Simulation summary

rev-vdW-DF2 gives a lone boron adatom on bare cubic-phase TaN(100) with a distorted structure (remark: a lower site may have been missed; a soft, vacancy-free slab, unlike the real crystal) a distance to the nearest Ta atom (at the easiest hop's saddle) of 2.19 Å, a height above the clean surface's outermost atom (at the easiest hop's saddle) of 1.21 Å, a Bader charge (at the easiest hop's saddle) of -0.44 e and a magnitude of its Hirshfeld spin moment (at the easiest hop's saddle) of 0.00 μB.
r²SCAN+rVV10 predicts that a single Ge adatom on Ta(110) has a distance to the nearest Ta atom (at its lowest site) of 2.51 Å, a height above the clean surface's outermost atom (at its lowest site) of 1.63 Å, a Bader charge (at its lowest site) of -0.85 e and a magnitude of its Hirshfeld spin moment (at its lowest site) of 0.00 μB.